Calculated properties

Compound	System	Method	Remark	Apparent barrier (transition state vs. separated reactants) [eV]	Shift of the transition-state energy by the inhibitor, inhibited less uninhibited surface, each at its best site [eV]
TiN(100) (clean surface)	reaction Ru(EtCp)2 → C14H17Ru* + H* (by C-H scission, on the surface's metal atoms; Ru(EtCp)2 = bis(ethylcyclopentadienyl)ruthenium) at a full inhibitor layer of pivalic acid (bound by tBuCOOH → C5H9O2* + ½ H2; 3.9 per nm²), 1.78 nm² supercell	optB88-vdW//r2SCAN+rVV10	not checked against measurements; from a constrained structure, not a true saddle; the reference layer relaxed to a lower form	2.46	2.25